| Compound | Case | Functional | Remark | Result |
|---|---|---|---|---|
| a-InGaZnO4 at a low density of 5.53 g/cm³ | In atom (with a share of the trapped electrons; neighbours O at 2.14, 2.21, 2.22 and 2.56 Å; nearest metal Ga at 2.65 Å; 1.84 Å from the defect) at an O vacancy (charge 0; the missing O was bonded to 2 In and 1 Ga; nearest metals Ga at 1.8 Å, In at 1.8 Å, In at 2.7 Å, Ga at 2.9 Å and Zn at 3.3 Å) | r2SCAN ΔSCF | not checked against measurements; a learned potential made the glass | ΔEB(In 3d) with respect to the pristine-film In average -0.54 eV |
| amorphous oxide of In and Ga in the atomic ratio 2:1 | In atom (with a share of the trapped electrons; neighbours O at 2.07, 2.18, 2.27 and 2.62 Å; nearest metal In at 2.78 Å; 2.53 Å from the defect) at interstitial H (charge -1; as a hydroxyl; nearest metals Ga at 2.4 Å, In at 2.5 Å, Ga at 2.6 Å, In at 2.6 Å and In at 2.7 Å) | HSE06 ΔSCF on r2SCAN geometries | not checked against measurements; a learned potential made the glass; metals trap two of the electrons, and in HSE06 such forms are almost never as stable as charge +1; without the cell's charged background, about 0.2 eV higher per unit of positive charge | ΔEB(In 3d) with respect to the pristine-film In average -0.38 eV |
| amorphous In-Ga-Zn oxide (In:Ga:Zn = 2:1:1) | In atom (with a share of the trapped electrons; neighbours O at 2.09, 2.13, 2.18 and 2.41 Å; nearest metal In at 2.86 Å; 1.47 Å from the defect) at an O vacancy (charge 0; the missing O was bonded to 3 In and 1 Ga; nearest metals In at 1.5 Å, In at 1.9 Å, Ga at 2.4 Å, In at 2.8 Å and Zn at 3.2 Å) | r2SCAN ΔSCF | not checked against measurements; a learned potential made the glass; includes a lasting rearrangement of the glass | ΔEB(In 3d) with respect to the pristine-film In average -0.20 eV |
| HfO2/InP(001) stack (In-terminated substrate) | In atom (bonded to 1 H at 1.75 Å, 2 O at 2.19 to 2.43 Å and 2 P at 2.51 to 2.58 Å; 0.9 Å into the InP from the interface) in a stack | PBEsol ΔSCF on HSE06 geometries | atoms' shifts narrowly missed their lab check; one small model of the interface | In 3d CLS vs. mean BE inside InP -0.33 eV; indium 3d binding energy shift excluding final-state effects, measured from the average line inside the InP -0.61 eV; final-state contribution to the In 3d core-level shift relative to the mean line inside the InP 0.28 eV |
| amorphous In-Ga-Zn oxide (In:Ga:Zn = 3:2:1) | metal with a share of the trapped electrons at an O vacancy holding one H (charge -1; with two electrons trapped on metals) | HSE06 ΔSCF on r2SCAN geometries | not checked against measurements; a learned potential made the glass; without the cell's charged background, about 0.2 eV higher per unit of positive charge; most sites may ionize in a larger cell; some sites include a lasting rearrangement of the glass; most sites are probably less stable than at charge +1 | mean In 3d core-level binding-energy shift over 9 In sites (relative to the In mean in the defect-free film) -0.60 eV; lower end of the range of In 3d binding-energy shifts ΔEb at 9 In sites (zero at the In mean of the film without defects) -1.05 eV; highest In 3d core-level shift among 9 In sites, relative to the mean In 3d binding energy of the defect-free film -0.11 eV |
| amorphous oxide of In and Zn in the atomic ratio 1:5 | In atom (with a share of the trapped electrons; neighbours O at 2.19, 2.20, 2.23 and 2.28 Å; nearest metal Zn at 2.91 Å; 1.93 Å from the defect) at an O vacancy (charge 0; the missing O was bonded to 3 In; nearest metals In at 1.8 Å, In at 1.9 Å, In at 2.3 Å, Zn at 3.1 Å and Zn at 3.2 Å) | r2SCAN ΔSCF | not checked against measurements; a learned potential made the glass | ΔEB(In 3d) with respect to the pristine-film In average 0.06 eV |
| amorphous 2:1:2 indium-gallium-zinc oxide | metal with a share of the trapped electrons at an O vacancy (charge 0) | r2SCAN ΔSCF | not checked against measurements; a learned potential made the glass; some sites may ionize in a larger cell | mean In 3d core-level binding-energy shift over 12 In sites (relative to the In mean in the defect-free film) -0.32 eV; lower end of the range of In 3d binding-energy shifts ΔEb at 12 In sites (zero at the In mean of the film without defects) -0.70 eV; highest In 3d core-level shift among 12 In sites, relative to the mean In 3d binding energy of the defect-free film -0.04 eV; In 3d ΔBE spread (1σ over the 12 selected sites that are In) 0.24 eV; mean In 3d binding energy of the 7 sites bound to 4 O minus that of all In atoms in the defect-free film -0.25 eV; mean In 3d binding energy of the 3 sites bound to 5 O minus that of all In atoms in the defect-free film -0.29 eV |
| a-HfO2 on a-InGaZnO4 | In atom (bonded to 5 O at 2.13 to 2.33 Å; 0.9 Å into the amorphous InGaZnO4 from the interface) in a stack | HSE06 ΔSCF | atoms' shifts narrowly missed their lab check; one small model of the interface | ΔBE(In 3d) vs. the amorphous InGaZnO4 interior mean 0.13 eV |
| non-crystalline In2O3 | In atom (neighbours O at 2.12, 2.15, 2.30, 2.31, 2.39 and 2.58 Å; H at 1.84 Å; nearest metal In at 3.14 Å; 1.84 Å from the defect) at interstitial H (charge -1; as H on metal; nearest metals In at 1.8 Å, In at 2.0 Å, In at 2.2 Å, In at 3.0 Å and In at 3.4 Å) | r2SCAN ΔSCF | not checked against measurements; a learned potential made the glass; usually not the lowest form at this charge; includes a lasting rearrangement of the glass; without the cell's charged background, about 0.2 eV higher per unit of positive charge | ΔEB(In 3d) with respect to the pristine-film In average 0.09 eV |
| amorphous In-Zn oxide (In:Zn = 2:1) | In atom (neighbours O at 2.10, 2.12, 2.12 and 2.18 Å; H at 1.75 Å; nearest metal In at 3.22 Å; 1.75 Å from the defect) at interstitial H (charge -1; as H on metal; nearest metals In at 1.8 Å, In at 1.9 Å, Zn at 2.9 Å, In at 3.0 Å and Zn at 3.4 Å) | LAK ΔSCF on r2SCAN geometries | not checked against measurements; a learned potential made the glass; usually not the lowest form at this charge; without the cell's charged background, about 0.2 eV higher per unit of positive charge | ΔEB(In 3d) with respect to the pristine-film In average -0.19 eV |
| amorphous In-Ga oxide (In:Ga = 3:1) | In atom (neighbours O at 2.11, 2.14, 2.14, 2.23 and 2.25 Å; nearest metal In at 2.96 Å; 3.76 Å from the defect) at an O vacancy (charge +2; the missing O was bonded to 4 In and 1 Ga; nearest metals Ga at 2.2 Å, In at 2.2 Å, In at 2.4 Å, In at 2.5 Å and In at 2.6 Å) | HSE06 ΔSCF on r2SCAN geometries | not checked against measurements; a learned potential made the glass; includes a lasting rearrangement of the glass; without the cell's charged background, about 0.2 eV higher per unit of positive charge | ΔEB(In 3d) with respect to the pristine-film In average 0.47 eV |
| amorphous Al2O3 on amorphous InGaZn4O7 | In atom (bonded to 5 O at 2.04 to 2.40 Å; 6.6 Å into the amorphous InGaZn4O7 from the interface) in a stack | PBEsol ΔSCF on HSE06 geometries | atoms' shifts narrowly missed their lab check; one small model of the interface | ΔBE(In 3d) vs. the amorphous InGaZn4O7 interior mean 0.06 eV; In 3d binding energy shift without final-state screening, measured from the average line inside the amorphous InGaZn4O7 0.07 eV; total minus initial-state In 3d core-level shift (both relative to the mean line inside the amorphous InGaZn4O7) -0.01 eV |
| amorphous 1:4:1 indium-gallium-zinc oxide | In atom (with a share of the trapped electrons; neighbours O at 2.13, 2.18, 2.20 and 2.26 Å; nearest metal Ga at 2.65 Å; 4.54 Å from the defect) at interstitial H (charge -1; as a hydroxyl; nearest metals Ga at 2.4 Å, In at 2.4 Å, Ga at 2.6 Å, Ga at 2.7 Å and Ga at 3.3 Å) | LAK ΔSCF on r2SCAN geometries | not checked against measurements; a learned potential made the glass; metals trap two of the electrons, and in HSE06 such forms are almost never as stable as charge +1; includes a lasting rearrangement of the glass; without the cell's charged background, about 0.2 eV higher per unit of positive charge | ΔEB(In 3d) with respect to the pristine-film In average -0.60 eV |
| amorphous In-Ga-Zn oxide (In:Ga:Zn = 5:1:6) | In atom (neighbours O at 2.09, 2.18, 2.24, 2.26 and 2.33 Å; H at 1.87 Å; nearest metal In at 3.06 Å; 1.87 Å from the defect) at an O vacancy holding two H (charge 0; as two H on metals; the missing O was bonded to 3 In; nearest metals In at 2.0 Å, In at 2.4 Å, In at 2.5 Å, In at 2.6 Å and In at 3.1 Å) | r2SCAN ΔSCF | not checked against measurements; a learned potential made the glass; includes a lasting rearrangement of the glass | ΔEB(In 3d) with respect to the pristine-film In average 0.08 eV |
| amorphous 1:1:2 indium-gallium-zinc oxide | In atom (neighbours O at 2.05, 2.19, 2.23, 2.24 and 2.37 Å; H at 1.78 Å; nearest metal Zn at 3.14 Å; 1.78 Å from the defect) at interstitial H (charge -1; as H on metal; nearest metals In at 1.8 Å, In at 2.0 Å, In at 2.9 Å, Zn at 3.0 Å and Zn at 3.0 Å) | r2SCAN ΔSCF | not checked against measurements; a learned potential made the glass; usually not the lowest form at this charge; includes a lasting rearrangement of the glass; without the cell's charged background, about 0.2 eV higher per unit of positive charge | ΔEB(In 3d) with respect to the pristine-film In average -0.79 eV |
| amorphous In-Ga-Zn oxide (In:Ga:Zn = 4:2:3) | In atom (neighbours O at 2.12, 2.14, 2.19, 2.20, 2.23 and 2.25 Å; nearest metal Zn at 3.17 Å), defect-free, quenched sample 1 | HSE06 ΔSCF on r2SCAN geometries | not checked against measurements; a learned potential made the glass | ΔEB(In 3d) with respect to the pristine-film In average -0.50 eV |
| amorphous 10:1:1 indium-gallium-zinc oxide | In atom (neighbours O at 2.04, 2.07, 2.13 and 2.53 Å; H at 1.84 Å; nearest metal In at 3.22 Å; 1.84 Å from the defect) at an O vacancy holding one H (charge +1; as H on metal; the missing O was bonded to 3 In and 1 Zn; nearest metals In at 2.1 Å, In at 2.2 Å, Zn at 2.4 Å, In at 2.8 Å and In at 3.4 Å) | LAK ΔSCF on r2SCAN geometries | not checked against measurements; a learned potential made the glass; without the cell's charged background, about 0.2 eV higher per unit of positive charge | ΔEB(In 3d) with respect to the pristine-film In average 0.10 eV |
| amorphous In-Zn oxide (In:Zn = 1:3) | In atom (neighbours O at 2.10, 2.11, 2.16, 2.19 and 2.20 Å; nearest metal Zn at 2.95 Å), defect-free, quenched sample 1 | LAK ΔSCF on r2SCAN geometries | not checked against measurements; a learned potential made the glass | ΔEB(In 3d) with respect to the pristine-film In average 0.12 eV |
| amorphous 3:1:2 indium-gallium-zinc oxide | In atom (neighbours O at 2.08, 2.10, 2.20, 2.21, 2.26 and 2.38 Å; nearest metal Zn at 3.11 Å; 2.81 Å from the defect) at interstitial H (charge +1; as a hydroxyl; nearest metals Ga at 2.4 Å, In at 2.6 Å, In at 2.6 Å, Zn at 2.7 Å and In at 2.8 Å) | HSE06 ΔSCF on r2SCAN geometries | not checked against measurements; a learned potential made the glass; without the cell's charged background, about 0.2 eV higher per unit of positive charge | ΔEB(In 3d) with respect to the pristine-film In average 0.13 eV |
| amorphous 1:2:1 indium-gallium-zinc oxide | In atom (neighbours O at 2.07, 2.09, 2.14, 2.18 and 2.28 Å; nearest metal Ga at 2.88 Å; 2.44 Å from the defect) at interstitial H (charge +1; as a hydroxyl; nearest metals Zn at 2.4 Å, Ga at 2.4 Å, In at 2.4 Å, Ga at 2.8 Å and In at 2.8 Å) | HSE06 ΔSCF on r2SCAN geometries | not checked against measurements; a learned potential made the glass; without the cell's charged background, about 0.2 eV higher per unit of positive charge | ΔEB(In 3d) with respect to the pristine-film In average 0.43 eV |
| amorphous 4:1:1 indium-gallium-zinc oxide | In atom (neighbours O at 2.13, 2.14, 2.17, 2.27 and 2.34 Å; H at 1.85 Å; nearest metal In at 3.15 Å; 1.84 Å from the defect) at interstitial H (charge -1; as H on metal; nearest metals In at 1.8 Å, In at 1.9 Å, Zn at 3.1 Å, In at 3.3 Å and Ga at 3.3 Å) | LAK ΔSCF on r2SCAN geometries | not checked against measurements; a learned potential made the glass; usually not the lowest form at this charge; without the cell's charged background, about 0.2 eV higher per unit of positive charge | ΔEB(In 3d) with respect to the pristine-film In average -0.07 eV |
| a-Al2O3 on a-In3GaZn2O8 | In atom (bonded to 5 O at 2.06 to 2.31 Å and 1 F at 2.27 Å; bonded to the added F; 6.6 Å into the amorphous In3GaZn2O8 from the interface) at an O vacancy with added 2 F (charge 0; 6.6 Å into the amorphous In3GaZn2O8 from the interface) in a stack | HSE06 ΔSCF | atoms' shifts narrowly missed their lab check; one small model of the interface; includes a wider rearrangement of the stack | ΔBE(In 3d) vs. the interior mean of defect-free amorphous In3GaZn2O8 0.04 eV |
| amorphous In-Ga-Zn oxide (In:Ga:Zn = 1:3:6) | In atom (with a share of the trapped electrons; neighbours O at 2.11, 2.24, 2.30 and 2.32 Å; nearest metal Zn at 2.89 Å; 1.76 Å from the defect) at an O vacancy (charge 0; the missing O was bonded to 1 In, 1 Ga and 1 Zn; nearest metals Ga at 1.7 Å, In at 1.8 Å, Zn at 2.5 Å, Zn at 3.3 Å and Zn at 3.5 Å) | HSE06 ΔSCF on r2SCAN geometries | not checked against measurements; a learned potential made the glass | ΔEB(In 3d) with respect to the pristine-film In average -0.28 eV |
| amorphous In-Ga oxide (In:Ga = 1:1) | nearest metal to an H on metal at an O vacancy holding one H (charge +1) | HSE06 ΔSCF on r2SCAN geometries | not checked against measurements; a learned potential made the glass; without the cell's charged background, about 0.2 eV higher per unit of positive charge; some sites include a lasting rearrangement of the glass | lower end of the range of In 3d binding-energy shifts ΔEb at 4 In sites (zero at the In mean of the film without defects) -0.20 eV; highest In 3d core-level shift among 4 In sites, relative to the mean In 3d binding energy of the defect-free film 0.32 eV |
| silicon | Si–In defect pair (Si_i–In_Si), charge +1, atom: In with 5 Si at 2.42 to 2.72 Å, part of the defect | PBEsol ΔSCF on r2SCAN geometries | such values missed their lab check, which had only other elements; one k-point can split like atoms by about 0.3 eV; less sure, as charge may have moved towards the hole | In 3d core-level binding energy shift relative to substitutional In on the Si site in charge state -1 1.48 eV |
| amorphous 2:3:1 indium-gallium-zinc oxide | metal with a share of the trapped electrons at an O vacancy holding one H (charge -1; with two electrons trapped on metals) | HSE06 ΔSCF on r2SCAN geometries | not checked against measurements; a learned potential made the glass; without the cell's charged background, about 0.2 eV higher per unit of positive charge; most sites may ionize in a larger cell; some sites include a lasting rearrangement of the glass; most sites are probably less stable than at charge +1 | mean In 3d core-level binding-energy shift over 5 In sites (relative to the In mean in the defect-free film) -0.33 eV; lower end of the range of In 3d binding-energy shifts ΔEb at 5 In sites (zero at the In mean of the film without defects) -0.77 eV; highest In 3d core-level shift among 5 In sites, relative to the mean In 3d binding energy of the defect-free film 0.22 eV |
| amorphous oxide of In and Zn in the atomic ratio 1:1 | In atom (with a share of the trapped electrons; neighbours O at 2.04, 2.15, 2.29 and 2.29 Å; nearest metal Zn at 2.96 Å; 1.92 Å from the defect) at an O vacancy (charge 0; the missing O was bonded to 4 In; nearest metals In at 1.9 Å, In at 2.1 Å, In at 2.2 Å, In at 2.4 Å and Zn at 3.5 Å) | LAK ΔSCF on r2SCAN geometries | not checked against measurements; a learned potential made the glass; it may ionize in a larger cell | ΔEB(In 3d) with respect to the pristine-film In average -0.70 eV |
| amorphous In-Zn oxide (In:Zn = 1:2) | In atom (with a share of the trapped electrons; neighbours O at 2.24, 2.32, 2.48 and 2.54 Å; H at 2.06 Å; nearest metal In at 2.82 Å; 2.06 Å from the defect) at an O vacancy holding one H (charge -1; as H on metal; the missing O was bonded to 1 In and 2 Zn; nearest metals Zn at 1.8 Å, Zn at 2.0 Å, In at 2.2 Å, In at 3.2 Å and Zn at 3.3 Å) | LAK ΔSCF on r2SCAN geometries | not checked against measurements; a learned potential made the glass; it may ionize in a larger cell; metals trap two of the electrons, and in HSE06 such forms are almost never as stable as charge +1; without the cell's charged background, about 0.2 eV higher per unit of positive charge | ΔEB(In 3d) with respect to the pristine-film In average -0.03 eV |
| amorphous 5:1:3 indium-gallium-zinc oxide | In atom (with a share of the trapped electrons; neighbours O at 2.10, 2.17, 2.18, 2.41 and 2.41 Å; nearest metal In at 3.04 Å; 2.58 Å from the defect) at an O vacancy holding one H (charge -1; as H on metal; the missing O was bonded to 3 In and 1 Zn; nearest metals In at 1.7 Å, Zn at 2.1 Å, In at 2.5 Å, In at 2.6 Å and In at 3.4 Å) | HSE06 ΔSCF on r2SCAN geometries | not checked against measurements; a learned potential made the glass; it may ionize in a larger cell; metals trap two of the electrons, and in HSE06 such forms are almost never as stable as charge +1; without the cell's charged background, about 0.2 eV higher per unit of positive charge | ΔEB(In 3d) with respect to the pristine-film In average -0.72 eV |
| amorphous oxide of In and Ga in the atomic ratio 1:2 | In atom (neighbours O at 2.10, 2.14, 2.15 and 2.29 Å; H at 1.85 Å; nearest metal Ga at 3.08 Å; 1.85 Å from the defect) at an O vacancy holding one H (charge +1; as H on metal; the missing O was bonded to 2 In and 2 Ga; nearest metals Ga at 1.8 Å, Ga at 2.2 Å, In at 2.3 Å, In at 2.7 Å and Ga at 3.5 Å) | LAK ΔSCF on r2SCAN geometries | not checked against measurements; a learned potential made the glass; includes a lasting rearrangement of the glass; without the cell's charged background, about 0.2 eV higher per unit of positive charge | ΔEB(In 3d) with respect to the pristine-film In average 0.17 eV |
| CuAu-I ordered InGaAs2 | Zr dopant on a Ga site (ZrGa), In and Ga in alternate (001) planes (the real alloy is mostly random), charge +1, atom: In with 4 As at 2.62 to 2.65 Å, 4.2 Å from the defect | r2SCAN ΔSCF | such values missed their lab check, which had only other elements; one k-point can split like atoms by about 0.3 eV | change in indium 3d binding energy from its perfect-crystal value 0.25 eV; In 3d initial-state CLS vs. defect-free bulk 0.26 eV; final-state relaxation contribution to the In 3d BE shift from the perfect-lattice value -0.01 eV |
| amorphous In-Ga-Zn oxide (In:Ga:Zn = 2:2:1) | In atom (with a share of the trapped electrons; neighbours O at 2.15, 2.17 and 2.36 Å; nearest metal Ga at 2.69 Å; 3.96 Å from the defect) at interstitial H (charge -1; as a hydroxyl; nearest metals Zn at 2.5 Å, Ga at 2.5 Å, In at 2.7 Å, Ga at 2.8 Å and Ga at 2.8 Å) | r2SCAN ΔSCF | not checked against measurements; a learned potential made the glass; metals trap two of the electrons, and in HSE06 such forms are almost never as stable as charge +1; without the cell's charged background, about 0.2 eV higher per unit of positive charge | ΔEB(In 3d) with respect to the pristine-film In average 0.00 eV |